Simulation summary

At the GFN1-xTB (tight binding) level, Ga4As3Sb (P-4m2) shows an atomic volume of 25 Å³/atom. According to PBEsol, V2WSi6 (C222) has an atomic volume of 13 Å³/atom.